The In(Ge)–V(Ge) pair in diamond-cubic germanium in Fd-3m, #227 (at the measured lattice, charge -3, atom: Ge with 3 Ge at 2.46 to 2.49 Å and 1 In at 2.83 Å, 2.2 Å from the defect) was studied in r2SCAN ΔSCF (remark: such values missed their lab check; one k-point can split like atoms by about 0.3 eV), where its core-level Ge 2p binding-energy shift (relative to the perfect crystal) equals -1.09 eV, its initial-state part of the Ge 2p shift (relative to the perfect crystal) equals -1.01 eV and its final-state (screening) part of the Ge 2p shift (relative to the perfect crystal) equals -0.08 eV.